* orthorhombic ZnIn$_{14}$Ga (space group Cmmm, No. 65): r2SCAN average atomic basin volume of zinc from Bader analysis 20.3 Å^3, average atomic basin volume of indium from Bader analysis 25.6 Å^3, average atomic basin volume of gallium from Bader analysis 22.5 Å^3
* orthorhombic NiMoO(PO$_{4}$)$_{2}$ (space group Pnma, No. 62): r2SCAN+U nearest-neighbour bond length d(P–O) 1.50 angstrom, nearest-neighbour bond length d(Mo–O) 1.75 angstrom, nearest-neighbour bond length d(Ni–O) 1.97 angstrom
* orthorhombic PuRhBi (space group Pnma, No. 62): r2SCAN nearest-neighbour bond length d(Rh–Bi) 2.74 angstrom, nearest-neighbour bond length d(Pu–Rh) 2.82 angstrom
* C6H7Cl2N (space group P-1): r2SCAN+rVV10 C 2p orbital occupancy per atom 2.7, barycentre of the filled part of the C 2p band referenced to the valence band edge E$_{v}$ -5.30 eV, H 1s orbital occupancy per atom 0.6, barycentre of the filled part of the H 1s band referenced to the valence band edge E$_{v}$ -6.24 eV, N 2p orbital occupancy per atom 3.4, barycentre of the filled part of the N 2p band referenced to the valence band edge E$_{v}$ -7.00 eV
* Fe11TiO16 (space group Pnnm): r2SCAN+U computed band-gap energy 0.89 eV
* orthorhombic La$_{2}$PdAg$_{2}$ (space group Amm2, No. 38): r2SCAN real part of the relative permittivity at 633 nm -4.4, imaginary dielectric function ε$_{2}$(633 nm) 11
* CuSnTe2 (space group P2/m): r2SCAN+rVV10 bulk modulus B$_{0}$ 42 GPa
* orthorhombic BaYPdS$_{3}$ (space group Cmcm, No. 63): r2SCAN real part of the relative permittivity at 633 nm 5.3, imaginary dielectric function ε$_{2}$(633 nm) 1.3